When TiNiSi2 (P4/mmm) (+1.5% biaxial strain in the (001) plane) is calculated with PBEsol (remark: without LO-TO splitting), the highest-frequency Γ mode without LO–TO splitting is 404 1/cm.

When HfSSe (#156) is calculated with PBE+D3(BJ), the C33 is 44.41 GPa and the C44 is 12.63 GPa.

We ran PBEsol on ZrO2 (P42/nmc) (+2% uniaxial strain along [100], other dimensions held) and found that its total (electronic + ionic) dielectric constant is 123. In the lab, unstrained ZrO2 (tetragonal, P42/nmc) shows a static permittivity of 26 (ceramic, 298 K, at 100 kHz).

We ran RPBE on ordered Cs0.5Rb0.5Cl (#166) and found that its formation energy from the elements is -2.0 eV atom⁻¹.

When TaV2W3 (#65) (-1.5% axial strain in the [100] direction) is calculated with PET-OMat-S (machine-learned potential), the energy difference ΔE with respect to the unstrained lattice is 2.630 meV/atom and the σ_uniaxial (tensile > 0) is -3.626 GPa.

When a nanosheet of SnSc2Se4 is calculated with rev-vdW-DF2 (remark: doubtful), the E_vac − E_VBM is 5.5 eV.

When Ba2CuSe3 (#174) is calculated with r2SCAN+SOC (remark: doubtful: the average over energy may be far from the value at the Fermi level itself, and can even change the other way), the electronic density of states near the Fermi level (within about 0.2 eV) is 0.984 states/eV per atom.

We ran SCAN on AlIn3N2As2 (#6) (-0.75% axial strain in the [100] direction) and found that its calculated band gap Eg is 0.0 eV.

We ran PET-OMat-S (machine-learned potential) on La2PdZn (#123) and found that its lowest optical-branch frequency at the BZ center (negative for an imaginary mode) is 52.30 1/cm.

When ordered Sr0.5Ba0.5F2 (#123) is calculated with PBE, the total (electronic + ionic) dielectric constant is 8.

We ran PBE on MnFeSe2 (#164) (-0.8% axial strain in the [0001] direction) and found that its calculated band gap Eg is 0.0 eV.

When PbGe2SiO8 (Cmmm) is calculated with MACE-MPA-0+D3(BJ) (machine-learned potential), the B0 is 201 GPa.